interstitial oxygen in amorphous indium gallium zinc oxide (In:Ga:Zn = 5:1:6), charge 0, as a peroxide ion, with O bonded to Zn at 1.97 Å, Zn at 1.99 Å, and O bonded to In at 2.15 Å, In at 2.24 Å
functional: DFT (r2SCAN)
remark: a learned potential made the glass
d(O–O): 1.482 angstrom
highest local vibrational mode frequency of the defect (harmonic, frozen host): 892 cm-1
average Bader effective charge of the O in question: -0.70 e

interstitial O2 molecule in a-InGaO with In:Ga = 1:1, charge -2, as a peroxide ion, with O bonded to Ga at 2.00 Å, In at 2.19 Å, and O bonded to In at 2.22 Å, In at 2.34 Å, In at 2.40 Å
functional: DFT (r2SCAN)
remark: a learned potential made the glass
d(O–O): 1.462 angstrom
highest local vibrational mode frequency of the defect (harmonic, frozen host): 921 cm-1
average Bader effective charge of the O in question: -0.71 e

O interstitial in amorphous In-Ga-O (In:Ga = 1:2), charge 0, as a peroxide ion, with O bonded to Ga at 1.88 Å, Ga at 2.12 Å, and O bonded to Ga at 2.00 Å, Ga at 2.01 Å
functional: DFT (r2SCAN)
remark: a learned potential made the glass
d(O–O): 1.478 angstrom
highest local vibrational mode frequency of the defect (harmonic, frozen host): 908 cm-1
average Bader effective charge of the O in question: -0.72 e

O2 interstitial in melt-quenched amorphous InGaZnO4 (quench rate: 3 K/ps), charge -2, as a peroxide ion, with O bonded to Zn at 1.92 Å, In at 2.10 Å, and O bonded to Zn at 1.95 Å, In at 2.26 Å, In at 2.48 Å
functional: DFT (r2SCAN)
remark: a learned potential made the glass
d(O–O): 1.484 angstrom
highest local vibrational mode frequency of the defect (harmonic, frozen host): 888 cm-1
average Bader effective charge of the O in question: -0.71 e

interstitial O2 molecule in a-GaZnO with Ga:Zn = 1:5, charge -2, as a peroxide ion, with O bonded to Ga at 1.93 Å, Zn at 1.93 Å, and O bonded to Zn at 1.97 Å, Zn at 2.08 Å
functional: DFT (r2SCAN)
remark: a learned potential made the glass
d(O–O): 1.494 angstrom
highest local vibrational mode frequency of the defect (harmonic, frozen host): 845 cm-1
average Bader effective charge of the O in question: -0.71 e

interstitial O in amorphous Ga2O3, charge 0, as a peroxide ion, with O bonded to Ga at 1.95 Å, Ga at 2.10 Å, and O bonded to Ga at 1.93 Å, Ga at 2.01 Å
functional: DFT (r2SCAN)
remark: a learned potential made the glass
d(O–O): 1.527 angstrom
highest local vibrational mode frequency of the defect (harmonic, frozen host): 835 cm-1
average Bader effective charge of the O in question: -0.72 e

interstitial O2 molecule in amorphous In-Ga-Zn oxide (In:Ga:Zn = 1:4:1), charge -2, as a peroxide ion, with O bonded to Ga at 1.90 Å, In at 2.27 Å, Zn at 2.39 Å, and O bonded to Ga at 2.00 Å, In at 2.11 Å, Zn at 2.49 Å
functional: DFT (r2SCAN)
remark: a learned potential made the glass
d(O–O): 1.453 angstrom
highest local vibrational mode frequency of the defect (harmonic, frozen host): 923 cm-1
average Bader effective charge of the O in question: -0.72 e

interstitial oxygen in amorphous indium gallium zinc oxide (In:Ga:Zn = 4:1:1), charge 0, as a peroxide ion, with O bonded to In at 2.15 Å, In at 2.37 Å, and O bonded to In at 2.15 Å, In at 2.28 Å, In at 2.38 Å
functional: DFT (r2SCAN)
remark: a learned potential made the glass
d(O–O): 1.490 angstrom
highest local vibrational mode frequency of the defect (harmonic, frozen host): 849 cm-1
average Bader effective charge of the O in question: -0.72 e

interstitial O2 molecule in amorphous In-Ga-Zn oxide (In:Ga:Zn = 2:1:2), charge -1, as a superoxide ion, with O bonded to In at 2.36 Å, and O bonded to Zn at 2.07 Å, In at 2.41 Å
functional: DFT (r2SCAN)
remark: a learned potential made the glass
d(O–O): 1.317 angstrom
highest local vibrational mode frequency of the defect (harmonic, frozen host): 1188 cm-1
average Bader effective charge of the O in question: -0.41 e

interstitial O in amorphous In-Ga-Zn oxide (In:Ga:Zn = 2:1:3), charge 0, as a peroxide ion, with O bonded to In at 2.15 Å, In at 2.27 Å, and O bonded to Zn at 1.93 Å, Zn at 2.07 Å
functional: DFT (r2SCAN)
remark: a learned potential made the glass
d(O–O): 1.485 angstrom
highest local vibrational mode frequency of the defect (harmonic, frozen host): 876 cm-1
average Bader effective charge of the O in question: -0.70 e

interstitial O in amorphous In-Zn oxide (In:Zn = 1:3), charge 0, as a peroxide ion, with O bonded to Zn at 1.94 Å, Zn at 2.09 Å, In at 2.42 Å, and O bonded to Zn at 2.01 Å, In at 2.16 Å, Zn at 2.50 Å
functional: DFT (r2SCAN)
remark: a learned potential made the glass
d(O–O): 1.489 angstrom
highest local vibrational mode frequency of the defect (harmonic, frozen host): 851 cm-1
average Bader effective charge of the O in question: -0.71 e

interstitial oxygen in amorphous indium gallium zinc oxide (In:Ga:Zn = 3:2:1), charge 0, as a peroxide ion, with O bonded to In at 2.13 Å, and O bonded to In at 2.26 Å, In at 2.36 Å, In at 2.37 Å
functional: DFT (r2SCAN)
remark: a learned potential made the glass
d(O–O): 1.492 angstrom
highest local vibrational mode frequency of the defect (harmonic, frozen host): 842 cm-1
average Bader effective charge of the O in question: -0.71 e

O interstitial in amorphous In-Zn-O (In:Zn = 1:2), charge 0, as a peroxide ion, with O bonded to Zn at 1.95 Å, Zn at 2.30 Å, In at 2.31 Å, and O bonded to Zn at 1.93 Å, Zn at 2.11 Å, Zn at 2.41 Å
functional: DFT (r2SCAN)
remark: a learned potential made the glass
d(O–O): 1.507 angstrom
highest local vibrational mode frequency of the defect (harmonic, frozen host): 819 cm-1
average Bader effective charge of the O in question: -0.70 e

an interstitial O2 molecule in amorphous In-Ga-Zn oxide (In:Ga:Zn = 1:1:4), charge -1, as a superoxide ion, with O bonded to Zn at 2.11 Å, Zn at 2.46 Å, and O bonded to Zn at 2.36 Å, In at 2.40 Å
functional: DFT (r2SCAN)
remark: a learned potential made the glass
d(O–O): 1.329 angstrom
highest local vibrational mode frequency of the defect (harmonic, frozen host): 1135 cm-1
average Bader effective charge of the O in question: -0.42 e

interstitial O2 molecule in a-GaZnO with Ga:Zn = 1:1, charge -1, as a superoxide ion, with O bonded to Ga at 2.14 Å, Zn at 2.19 Å, and O bonded to Ga at 1.95 Å, Zn at 2.30 Å
functional: DFT (r2SCAN)
remark: a learned potential made the glass
d(O–O): 1.330 angstrom
highest local vibrational mode frequency of the defect (harmonic, frozen host): 1110 cm-1
average Bader effective charge of the O in question: -0.42 e

interstitial O in amorphous In-Ga-Zn oxide (In:Ga:Zn = 2:3:1), charge 0, as a peroxide ion, with O bonded to In at 2.12 Å, In at 2.19 Å, and O bonded to Ga at 2.00 Å, Ga at 2.03 Å
functional: DFT (r2SCAN)
remark: a learned potential made the glass
d(O–O): 1.465 angstrom
highest local vibrational mode frequency of the defect (harmonic, frozen host): 921 cm-1
average Bader effective charge of the O in question: -0.70 e

interstitial O2 molecule in amorphous In-Ga-Zn oxide (In:Ga:Zn = 2:1:1), charge 0, as a triplet O2 molecule, with O bonded to Zn at 2.43 Å, and O bonded to no metal
functional: DFT (r2SCAN)
remark: a learned potential made the glass
d(O–O): 1.211 angstrom
highest local vibrational mode frequency of the defect (harmonic, frozen host): 1547 cm-1
average Bader effective charge of the O in question: -0.05 e

self-trapped holes (a peroxide at charge +2) in amorphous In-Ga-Zn oxide (In:Ga:Zn = 4:2:3), charge +2, as a peroxide ion, with O bonded to Ga at 1.99 Å, In at 2.34 Å, In at 2.40 Å, and O bonded to Zn at 2.01 Å, In at 2.21 Å
functional: DFT (r2SCAN)
remark: a learned potential made the glass; the holes would rather be in the valence band
d(O–O): 1.496 angstrom
highest local vibrational mode frequency of the defect (harmonic, frozen host): 827 cm-1
average Bader effective charge of the O in question: -0.71 e

interstitial O2 in a-In2O3, q = 0, molecular O2 (S = 1), no metal–O bonds
functional: DFT (r2SCAN)
remark: a learned potential made the glass
d(O–O): 1.217 angstrom
highest local vibrational mode frequency of the defect (harmonic, frozen host): 1488 cm-1
average Bader effective charge of the O in question: -0.08 e

O interstitial in amorphous In-Ga-O (In:Ga = 3:1), charge 0, as a peroxide ion, with O bonded to In at 2.23 Å, In at 2.24 Å, and O bonded to In at 2.07 Å, In at 2.17 Å
functional: DFT (r2SCAN)
remark: a learned potential made the glass
d(O–O): 1.458 angstrom
highest local vibrational mode frequency of the defect (harmonic, frozen host): 931 cm-1
average Bader effective charge of the O in question: -0.68 e

interstitial O2 molecule in a-InZnO with In:Zn = 1:1, charge -1, as a superoxide ion, with O bonded to In at 2.34 Å, In at 2.49 Å, and O bonded to In at 2.27 Å, Zn at 2.44 Å, Zn at 2.45 Å
functional: DFT (r2SCAN)
remark: a learned potential made the glass
d(O–O): 1.338 angstrom
highest local vibrational mode frequency of the defect (harmonic, frozen host): 1080 cm-1
average Bader effective charge of the O in question: -0.44 e

interstitial O2 molecule in amorphous In-Ga-Zn oxide (In:Ga:Zn = 1:1:2), q = 0, molecular O2 (S = 1), no metal–O bonds
functional: DFT (r2SCAN)
remark: a learned potential made the glass
d(O–O): 1.209 angstrom
highest local vibrational mode frequency of the defect (harmonic, frozen host): 1558 cm-1
average Bader effective charge of the O in question: -0.04 e

interstitial oxygen in amorphous indium gallium zinc oxide (In:Ga:Zn = 3:1:1), charge 0, as a peroxide ion, with O bonded to In at 2.11 Å, In at 2.11 Å, and O bonded to Zn at 2.06 Å, In at 2.15 Å
functional: DFT (r2SCAN)
remark: a learned potential made the glass
d(O–O): 1.478 angstrom
highest local vibrational mode frequency of the defect (harmonic, frozen host): 886 cm-1
average Bader effective charge of the O in question: -0.69 e

interstitial oxygen in amorphous indium gallium zinc oxide (In:Ga:Zn = 3:1:2), charge 0, as a peroxide ion, with O bonded to Ga at 1.86 Å, In at 2.27 Å, and O bonded to Zn at 2.02 Å, In at 2.32 Å
functional: DFT (r2SCAN)
remark: a learned potential made the glass
d(O–O): 1.487 angstrom
highest local vibrational mode frequency of the defect (harmonic, frozen host): 866 cm-1
average Bader effective charge of the O in question: -0.72 e

self-trapped holes (peroxide, charge state +2) in amorphous Ga-Zn-O (Ga:Zn = 2:1), charge +2, as a peroxide ion, with O bonded to Ga at 1.91 Å, and O bonded to Ga at 1.93 Å, Ga at 1.93 Å
functional: DFT (r2SCAN)
remark: a learned potential made the glass; the holes would rather be in the valence band
d(O–O): 1.485 angstrom
highest local vibrational mode frequency of the defect (harmonic, frozen host): 888 cm-1
average Bader effective charge of the O in question: -0.72 e

interstitial O in amorphous In-Ga oxide (In:Ga = 1:5), charge 0, as a peroxide ion, with O bonded to Ga at 1.88 Å, In at 2.13 Å, and O bonded to Ga at 1.96 Å, Ga at 1.98 Å
functional: DFT (r2SCAN)
remark: a learned potential made the glass
d(O–O): 1.448 angstrom
highest local vibrational mode frequency of the defect (harmonic, frozen host): 944 cm-1
average Bader effective charge of the O in question: -0.70 e